Computed values

We ran PET-MAD-S 1.6 (machine-learned potential) on Zr5C2N3 (R-3m) (-2.25% equibiaxial strain in (0001), other strain components zero) and found that its energy relative to the unstrained structure is 21.44 meV atom⁻¹ and its half-trace of the in-plane stress tensor (compression negative) is -12.69 GPa.
We ran AM05 on In2GaSb3 (Imm2) (uniaxial strain ∥ [100]: +2.4%) (remark: doubtful) and found that its energy relative to the unstrained structure is 3.150 meV atom⁻¹.